[DFT (PBEsol)] Ca5Mg3C16 [Fmmm, No. 69] (remark: doubtful: the cell and its end members may not have kept one structure): mixing energy relative to MgC2 and CaC2 in the P42/mnm structure = 13.34 meV/atom
[r2SCAN meta-GGA] Ca3Mg5C16 [Fmmm, No. 69] (remark: doubtful: the cell and its end members may not have kept one structure): mixing energy relative to MgC2 and CaC2 in the P42/mnm structure = 17.27 meV/atom
[PET-OMAD-S (machine-learned potential)] Ca7MgC16 [Fmmm, No. 69] (remark: doubtful: the cell and its end members may not have kept one structure): mixing energy relative to MgC2 and CaC2 in the P42/mnm structure = 5.823 meV/atom